Computed values

r2SCAN meta-GGA predicts that AlBaBO4 (P21/c, no. 14) has a density of 3.87 g/cm³, an energy above competing phases of 74 meV/atom and a cohesive energy of 6.35 eV/atom.

r2SCAN meta-GGA predicts that a CoSc6Te2(10-10) slab (P-62m, no. 189) has a work function of 3.2 eV.

r²SCAN+rVV10 predicts that AlTeI (Pnma, no. 62) has a bulk modulus of 18 GPa.

r2SCAN meta-GGA gives MoScN2 (P63/mmc, no. 194) a density of 6.71 g/cm³, a cohesive energy of 6.04 eV/atom and a states at Fermi level of 0.761 per eV per atom.

an optimally tuned hybrid (PBE-based, with a spin-orbit correction) predicts that ZrAg2Sr2S5 (C2/m, no. 12) has a computed excess of the least direct gap over the band gap, by the optimally tuned hybrid of 0.31 eV.

r2SCAN meta-GGA gives a TlCu2Th2(010) slab (Cmmm, no. 65) a work function of 4.1 eV.

HSE06 hybrid DFT gives CoNb2O6 (P42/mnm) a largest atomic moment of 2.64 μB, a magnetisation of 0.00 T and a lead of parallel spins over the best other order of -2 meV per magnetic atom.

In the lab, MoBaO4 (I41/a) shows a formation enthalpy of -373.8 kcal/mol (298 K). r2SCAN meta-GGA gives tetragonal MoBaO4 an energy of formation of -2.8 eV/atom.